Calculated properties

At the PBE+D3(BJ) level, a sheet of BiSbS2I2 (Pmc21) (2 layers) shows an EA of 4.57 eV.

At the LDA level, Se replacing S (Se_S) in tetragonal CeAsS (P4/nmm, no. 129) (doped with 25% selenium) shows a largest single-site spin moment (m_max) of 0.583 Bohr magnetons.

At the PBE+D3(BJ) level, a freestanding sheet of monoclinic Pt₂VSe₆ (C2/m, no. 12) (2L) shows an energy of cleavage of 0.53 J/m2.

At the PBE level, Ti replacing Sc (Ti_Sc) in orthorhombic AlSc₂N₃ (Immm, no. 71) (1 in every 10 substituted) shows a computed widest DOS gap near the Fermi level E_F of 0.388 eV and a computed HOMO-LUMO gap of 0.000 eV.

According to vdW-DF-cx, neutral antisite Se on the S sublattice (Se_S) in trigonal Al₄Se₃S (P3m1, no. 156) (32-atom host supercell, chemical potentials taken from the elemental phases) (remark: doubtful: it includes the strain energy of another functional's geometry) has a ΔE_f of 0.49 eV.

At the r2SCAN level, Na replacing Ba (Na_Ba) in tetragonal ZrHfBa₂O₆ (P4/mmm, no. 123) (1 in every 6 substituted) shows an a-axis lattice constant of 4.174 Å, a lattice parameter c of 8.362 Å, an avg. dopant–NN distance (12 neighbors) of 2.996 Å and a ΔV/V (per-atom volumes) of -0.627 %.

At the r2SCAN level, Si replacing N (Si_N) (site 3 of 4) in monoclinic AlIn₃N₄ (Cm, no. 8) (1 in every 16 substituted) (remark: doubtful: it includes the strain energy of another functional's geometry) shows an energy of substitution of 4.29 eV.

According to PBEsol, W replacing vanadium (W_V) in tetragonal VZrF₆ (I4/mmm, no. 139) (1 in every 4 substituted) has an a-axis lattice constant of 5.745 Å, a lattice parameter c of 8.117 Å, an avg. dopant–NN distance (6 neighbors) of 2.039 Å and a ΔV/V (per-atom volumes) of 1.706 %.

According to LDA, the (11-20) surface of InAlSb2 (P3m1) (6.7 Å film) has an ionization energy of 5.10 eV.

Experimentally, ZrSi2 (Cmcm) has a work function of 3.95 eV. According to r2SCAN, the (110) face of C49 zirconium disilicide (film 3.6 angstroms in thickness) has a workfunction of 2.95 eV.

According to PBE, the (100) face of tetragonal Al₂BiLaO₆ (I-42m, no. 121) (film 8.1 angstroms in thickness) has an EA of 3.58 eV.

At the rigid-ion Morse (force field) level, monoclinic Si₃GeO₈ (C2, no. 5) shows a volume of 14.5 Å3/atom.